Computed values

Within r²SCAN with HSE06 band edges, a Nb-for-Pb substitution (NbPb) in rhombohedral ordered PbZr0.5Ti0.5O3 [R3m] (on the 3a site with 9 O neighbours at a mean 2.77 Å) is found to have a lowest stable charge state q of -1 e.